DFT (PBEsol) predicts that TaNb3Mo4 (space group P2/m) has a bulk modulus of 235 GPa.
HSE06 hybrid DFT gives La$_{2}$Y$_{2}$Zn$_{3}$Ga (space group #160) a bulk modulus of 55 GPa.
Stillinger-Weber (force field) gives CdHgZn$_{6}$Te$_{7}$Se (space group #8) a bulk modulus of 53 GPa.
PET-MAD-S 1.6 (machine-learned potential) predicts that La$_{8}$PtAu$_{2}$ (space group #12) has a bulk modulus of 34 GPa.
SevenNet-l3i5 (machine-learned potential) predicts that Ba$_{4}$SO$_{3}$ (space group #64) has a bulk modulus of 51 GPa.
DFT (PBEsol) predicts that InGaBP3 (space group Cm) has a bulk modulus of 94 GPa.
r2SCAN meta-GGA gives NbV$_{3}$Cr$_{2}$Co$_{2}$ (space group #107) (remark: doubtful) a bulk modulus of 164 GPa.
DFT (PBEsol) gives CaY$_{2}$Au$_{3}$ (space group #123) a bulk modulus of 76 GPa.
PET-MAD-S 1.6 (machine-learned potential) gives Bi$_{6}$SbAs$_{3}$Se$_{4}$ (space group #1) a bulk modulus of 33 GPa.
DFT (PBEsol) predicts that CdZn$_{4}$S$_{2}$Se$_{3}$ (space group #160) has a bulk modulus of 66 GPa.
HSE06 hybrid DFT gives Ti3Pd2PtIn3 (space group P-62m) a bulk modulus of 132 GPa.
DFT (PBEsol) predicts that LaAuAl (space group #44) has a bulk modulus of 78 GPa.